DFT results

| Compound | Symmetry | System | Method | Remark | Surface energy [J/m²] |
|---|---|---|---|---|---|
| L12 Ni3Co (100) surface | - | - | r2SCAN meta-GGA | - | 2.41 |
| La-Pd-Cu compound La3Pd2Cu3 | Cmcm, orthorhombic | (010) surface plane | r2SCAN meta-GGA | - | 0.92 |
| yttrium cobalt oxide (Y2Co2O7) | Fd-3m, cubic | (110) surface plane | r2SCAN meta-GGA | - | 1.36 |
| tetragonal strontium stannate (110) surface | I4/mcm, tetragonal | - | r2SCAN meta-GGA | - | 1.31 |
| Ca-Ag-In compound CaAg2In | Fm-3m, cubic | (331) surface plane | r2SCAN meta-GGA | - | 0.80 |
| triclinic Al11Mn4 (012) surface | - | - | r2SCAN meta-GGA | - | 1.52 |
| Hf-Zr-Ir compound HfZrIr | Fmmm, orthorhombic | (100) surface plane | r2SCAN meta-GGA | - | 1.97 |
| manganese vanadium germanide (Mn2VGe) | Fm-3m, cubic | (110) surface plane | r2SCAN meta-GGA | - | 1.49 |
| PdIn32As7P24 | Cm | (111) surface | r2SCAN+rVV10 | - | 0.79 |
| iron nickel boride (Fe2NiB) | I-4, tetragonal | (100) surface plane | r2SCAN meta-GGA | - | 2.71 |
| Zr-Co-Pd compound Zr4CoPd | I422, tetragonal | (100) surface plane | r2SCAN meta-GGA | - | 1.78 |
| gadolinium cobalt aluminum oxide (Gd8CoAl7O24) | P-1, triclinic | (201) surface plane | r2SCAN meta-GGA | - | 1.59 |
| magnesium cadmium sulfide (Mg5CdS6) | P31m, trigonal | (11-20) surface plane | r2SCAN+rVV10 | - | 0.70 |
| Nb7B6C3 (010) surface | Cmmm, orthorhombic | - | r2SCAN meta-GGA | - | 1.93 |
| Si6O11(C4H10N2)(OH)2 (100) surface | C2/c, monoclinic | - | r2SCAN meta-GGA | may be polar | 1.53 |
| sodalite-type tetracalcium trialuminate (111) surface | - | - | r2SCAN+rVV10 | may be polar | 1.64 |
| As2Se2S (401) surface | C2/m, monoclinic | - | r2SCAN+rVV10 | - | 0.21 |
| hafnium zirconium nitride (Hf2Zr3N4) | C2/m, monoclinic | (31-2) surface plane | r2SCAN meta-GGA | - | 1.60 |
| Y-Mg-Co-Ni compound YMgCo2Ni2 | Imm2, orthorhombic | (031) surface plane | r2SCAN meta-GGA | - | 1.83 |
| calcium tantalum molybdenum oxide (Ca2TaMoO6) | P21/c, monoclinic | (100) surface plane | r2SCAN+U+rVV10 | - | 1.77 |
| V3SiC | Cmcm | (150) surface | r2SCAN meta-GGA | - | 2.42 |
| scandium tin oxide (Sc2Sn2O7) | Pmmn, orthorhombic | (201) surface plane | r2SCAN+rVV10 | - | 1.08 |
| Fe-Ga compound Fe5Ga | Cmmm, orthorhombic | (131) surface plane | r2SCAN meta-GGA | - | 2.14 |
| scandium titanium germanide (ScTiGe4) | Amm2, orthorhombic | (111) surface plane | r2SCAN+rVV10 | - | 1.42 |
| TiNi6Zn | Cmmm | (011) surface | r2SCAN meta-GGA | - | 2.04 |
| gamma-TiAl | P4/mmm | (101) surface | r2SCAN+rVV10 | - | 1.98 |
| InZn2SbO6 (2-1-16) surface | R3, rhombohedral | - | r2SCAN meta-GGA | may be polar | 1.47 |
| lanthanum zinc iron oxide (La2ZnFeO6) | C2/m, monoclinic | (31-1) surface plane | r2SCAN meta-GGA | - | 1.03 |
| Sr16GaRh7Ta8O48 | I4/m | (001) surface | r2SCAN meta-GGA | - | 1.39 |
| zirconium rhodium silicide (ZrRh2Si2) | I4/mmm, tetragonal | (105) surface plane | r2SCAN meta-GGA | - | 1.96 |
| Na2CuF4 | P21/c | (10-1) surface | r2SCAN+U+rVV10 | - | 0.53 |
| HgAg4Ge2S7 (100) surface | Cc, monoclinic | - | r2SCAN+rVV10 | - | 0.44 |